Calculated properties

tetragonal SnBa2KS4Cl in I4/mcm by r²SCAN+rVV10 -> density ρ 3.81 g/cm^3, ΔE vs. competing phases 13 meV per atom, cohesive energy 4.32 eV per atom; vs experiment: SnBa2KS4Cl (phase not stated): density 3.924 g/cm³ (calculated from X-ray cell)